{"compound": "ZrRhPdCu", "space_group": "Pmmm", "method": "PBEsol", "ν (Hill average)": 0.303, "vL (polycrystal) [km/s]": 5.515, "isotropic aggregate VS [km/s]": 2.934, "Debye temperature from elastic constants [K]": 397.9}
{"compound": "InGa3P2Sb2", "space_group": "Pm, no. 6", "system": "uniaxial strain ∥ [100]: -1.5%", "method": "r2SCAN", "average volume per atom [Å³ per atom]": 25}
{"compound": "Ga3AlP3N", "space_group": "Pmm2", "method": "PBEsol", "heat of formation [eV/atom]": -0.4}
{"compound": "Cu2InAlSe4", "space_group": "I-4, no. 82", "system": "ε_biax = +1.5% in the (001) plane, all other strains zero", "method": "HSE06", "softest optical mode frequency at q = 0 (negative if unstable) [cm-1]": 60.55}
{"compound": "Ba2ZrGeO6", "space_group": "P4/mmm, no. 123", "method": "rigid-ion Morse (force field)", "remark": "without LO-TO splitting", "highest Γ-point phonon frequency [cm-1]": 897}
{"compound": "Ag2HgGeTe4", "space_group": "I-42m", "system": "+1% biaxial strain in the (100) plane", "method": "PBEsol", "remark": "without LO-TO splitting", "highest Γ-point phonon frequency [cm-1]": 214}
{"compound": "C54 TiSi2", "space_group": "Fddd", "system": "+1.6% biaxial strain in the (100) plane, other dimensions held", "method": "r2SCAN", "average nearest-neighbor distance [Å]": 2.558, "minimum first-shell distance around Ti [Å]": 2.580, "longest center-to-vertex distance in the Ti coordination polyhedron [Å]": 2.829}
{"compound": "Ba2ScRuO6", "space_group": "Fm-3m, no. 225", "method": "MACE-MPA-0 (machine-learned potential)", "remark": "not the ground state", "softest optical mode frequency at q = 0 (negative if unstable) [cm-1]": 111.1}
{"compound": "Te", "space_group": "P3121", "system": "at 1.5 GPa", "method": "r2SCAN", "ΔV/V [%]": -7.702}
{"compound": "Cs2TlCl3", "space_group": "Immm, no. 71", "system": "(001) in-plane biaxial strain of -1.5%", "method": "r2SCAN", "calculated min. direct gap [eV]": 4.520}
{"compound": "TiCr3", "space_group": "Immm, no. 71", "method": "HSE06", "remark": "without LO-TO splitting", "highest Γ-point phonon frequency [cm-1]": 365}
{"compound": "ZrIn2Zn", "space_group": "I4/mmm", "method": "PET-OMat-S (machine-learned potential)", "incompressibility [GPa]": 71}